Simulation summary

α-cristobalite SiO₂(101) surface with 4.9 single silanols/nm², etch step (*O)3SiBr + HF(g) + H2O(g) → (*O)3SiF + HBr(g) + H2O(g) (HF replacing Br, with H2O as the proton's relay), computational cell spanning 1.63 nm² in the surface plane by r2SCAN+rVV10 -> ΔZPE for co-adsorption of both molecules prior to reaction 0.18 eV, zero-point vibrational energy (ZPVE) correction to the reaction energy, with reactants and products at infinite separation -0.03 eV